Calculated properties

a 2-atom Cu cluster on Si(100)-(2×1), with one H on each dimer atom, lowest form found, unreacted with the surface | r²SCAN+rVV10 (remark: this method missed its lab check; an atom lies within the surface; includes the cost of raising sunken adatoms to the surface) | binding energy per atom against isolated adatoms (positive if bound) 0.31 eV | energy to detach one atom as an isolated adatom 0.62 eV
3-atom Mo cluster on bare C54-TiSi2(001), lowest form found, unreacted with the surface | r²SCAN+rVV10 (remark: this method missed its lab check; rests on an intact structure that is metastable against reacting with the surface; the thin slab distorts; the surface is metastable, as it has a lower form) | binding energy per atom against isolated adatoms (positive if bound) 0.55 eV | energy to detach one atom as an isolated adatom 0.87 eV | energy per atom relative to the bulk metal 1.57 eV | binding energy per atom against free atoms (positive if bound) 4.42 eV
1T-HfS2-monolayer-supported Ta2 cluster, lowest form found, unreacted with the surface | rev-vdW-DF2 (remark: the same calculation in r2SCAN+rVV10 missed its lab check; rests on an intact structure that is metastable against reacting with the surface) | binding energy per atom against isolated adatoms (positive if bound) -0.42 eV | energy to detach one atom as an isolated adatom -0.84 eV | energy per atom relative to the bulk metal 3.20 eV | binding energy per atom against free atoms (positive if bound) 5.05 eV
a 3-atom Cu cluster on bare wurtzite ZnO(10-10), lowest form found, unreacted with the surface | r²SCAN+rVV10 (remark: this method missed its lab check) | binding energy per atom against isolated adatoms (positive if bound) 0.71 eV | energy to detach one atom as an isolated adatom 1.01 eV | energy per atom relative to the bulk metal 1.32 eV | binding energy per atom against free atoms (positive if bound) 2.82 eV
Mn_2 cluster adsorbed on the α-cristobalite SiO2(101) surface at a coverage of 4.9 single silanols/nm², lowest form found, unreacted with the surface | HSE06+D3(BJ)//r²SCAN+rVV10 (remark: the same calculation in r2SCAN+rVV10 missed its lab check; the program warned about an electronic state) | binding energy per atom against isolated adatoms (positive if bound) -0.06 eV | energy to detach one atom as an isolated adatom -0.12 eV | binding energy per atom against free atoms (positive if bound) 0.40 eV
clean distorted cubic TaN(100) surface with an adsorbed Mn_5 cluster, lowest form found, unreacted with the surface | RPBE (remark: the same calculation in r2SCAN+rVV10 missed its lab check; rests on an intact structure that is metastable against reacting with the surface; a soft, vacancy-free slab, unlike the real crystal) | binding energy per atom against isolated adatoms (positive if bound) 0.72 eV | energy to detach one atom as an isolated adatom 1.35 eV | energy to split into adsorbed clusters of 3 and 2 atoms 1.36 eV
a 2-atom Pt cluster on Mo(110), lowest form found, unreacted with the surface | r²SCAN+rVV10 (remark: this method missed its lab check) | binding energy per atom against isolated adatoms (positive if bound) 0.03 eV | energy to detach one atom as an isolated adatom 0.07 eV | energy per atom relative to the bulk metal -0.59 eV | binding energy per atom against free atoms (positive if bound) 6.70 eV
Cu_6/α-MoO3(010) (clean surface), lowest form found, unreacted with the surface | PBEsol (remark: the same calculation in r2SCAN+rVV10 missed its lab check; may include a change of the surface itself) | binding energy per atom against isolated adatoms (positive if bound) 0.09 eV | energy per atom relative to the bulk metal 0.99 eV | binding energy per atom against free atoms (positive if bound) 3.09 eV | energy to split into adsorbed clusters of 4 and 2 atoms -0.24 eV | energy to split into adsorbed clusters of 3 and 3 atoms 0.78 eV